Within r²SCAN, Ta$_5$NbRu$_6$ (space group Immm) is found to have a mean atoms-in-molecules (AIM) charge on Ta of 1.23 e, a mean atoms-in-molecules (AIM) charge on Nb of 0.86 e and a mean atoms-in-molecules (AIM) charge on Ru of -1.17 e. Zr$_4$NiSi$_4$ (space group C2/m) was studied in r²SCAN, where its mean atoms-in-molecules (AIM) charge on Zr equals 1.38 e, its mean atoms-in-molecules (AIM) charge on Ni equals -0.85 e and its mean atoms-in-molecules (AIM) charge on Si equals -1.16 e. Within r²SCAN, Ba$_4$MgRe$_2$O$_{12}$ (space group R3m) is found to have a mean atoms-in-molecules (AIM) charge on Ba of 1.64 e, a mean atoms-in-molecules (AIM) charge on Mg of 1.75 e, a mean atoms-in-molecules (AIM) charge on Re of 3.06 e and a mean atoms-in-molecules (AIM) charge on O of -1.20 e. Hf$_2$ZrNiPd$_3$As$_4$ (space group Pm) was studied in r²SCAN, where its mean atoms-in-molecules (AIM) charge on Hf equals 1.70 e, its mean atoms-in-molecules (AIM) charge on Zr equals 1.73 e, its mean atoms-in-molecules (AIM) charge on Ni equals -0.17 e, its mean atoms-in-molecules (AIM) charge on Pd equals -0.47 e and its mean atoms-in-molecules (AIM) charge on As equals -0.88 e. Ti$_3$VC$_3$ (space group Cmcm) was studied in r²SCAN, where its mean atoms-in-molecules (AIM) charge on Ti equals 1.63 e, its mean atoms-in-molecules (AIM) charge on V equals 0.91 e and its mean atoms-in-molecules (AIM) charge on C equals -1.93 e. Within r²SCAN, Fe2Rh5Pt5 (space group C2/m) is found to have a mean atoms-in-molecules (AIM) charge on Fe of 0.93 e, a mean atoms-in-molecules (AIM) charge on Rh of 0.02 e and a mean atoms-in-molecules (AIM) charge on Pt of -0.40 e. ZrCo$_2$B$_2$ (space group I4/mmm) was studied in r²SCAN, where its mean atoms-in-molecules (AIM) charge on Zr equals 1.83 e, its mean atoms-in-molecules (AIM) charge on Co equals -0.25 e and its mean atoms-in-molecules (AIM) charge on B equals -0.66 e. Within r²SCAN, Fe$_2$Pt (space group I4$_1$/amd) is found to have a mean atoms-in-molecules (AIM) charge on Fe of 0.53 e and a mean atoms-in-molecules (AIM) charge on Pt of -1.06 e. Nb$_2$CoIrSn$_2$ (space group Pm) was studied in r²SCAN, where its mean atoms-in-molecules (AIM) charge on Nb equals 1.26 e, its mean atoms-in-molecules (AIM) charge on Co equals -1.00 e, its mean atoms-in-molecules (AIM) charge on Ir equals -1.77 e and its mean atoms-in-molecules (AIM) charge on Sn equals 0.12 e. Sn$_2$SbSe (space group P4mm) was studied in r²SCAN+rVV10, where its mean atoms-in-molecules (AIM) charge on Sn equals 0.63 e, its mean atoms-in-molecules (AIM) charge on Sb equals -0.39 e and its mean atoms-in-molecules (AIM) charge on Se equals -0.88 e. Within r²SCAN+rVV10, Tl$_2$SbSe$_3$ (space group C2/m) is found to have a mean atoms-in-molecules (AIM) charge on Tl of 0.60 e, a mean atoms-in-molecules (AIM) charge on Sb of 1.02 e and a mean atoms-in-molecules (AIM) charge on Se of -0.74 e. Within r²SCAN, CaIrGa$_4$ (space group Pmma) is found to have a mean atoms-in-molecules (AIM) charge on Ca of 1.37 e, a mean atoms-in-molecules (AIM) charge on Ir of -1.52 e and a mean atoms-in-molecules (AIM) charge on Ga of 0.04 e. LiYUSe4 (space group Imma) was studied in r²SCAN+rVV10, where its mean atoms-in-molecules (AIM) charge on Li equals 0.90 e, its mean atoms-in-molecules (AIM) charge on Y equals 1.96 e, its mean atoms-in-molecules (AIM) charge on U equals 2.00 e and its mean atoms-in-molecules (AIM) charge on Se equals -1.21 e. TlYI$_4$ (space group C2/m) was studied in r²SCAN+rVV10, where its mean atoms-in-molecules (AIM) charge on Tl equals 0.60 e, its mean atoms-in-molecules (AIM) charge on Y equals 1.97 e and its mean atoms-in-molecules (AIM) charge on I equals -0.64 e. Hf$_2$VGa$_2$ (space group P4/mbm) was studied in r²SCAN, where its mean atoms-in-molecules (AIM) charge on Hf equals 1.33 e, its mean atoms-in-molecules (AIM) charge on V equals 0.43 e and its mean atoms-in-molecules (AIM) charge on Ga equals -1.54 e. Within r²SCAN, BaYPt10 (space group Pmmm) is found to have a mean atoms-in-molecules (AIM) charge on Ba of 1.36 e, a mean atoms-in-molecules (AIM) charge on Y of 1.99 e and a mean atoms-in-molecules (AIM) charge on Pt of -0.33 e.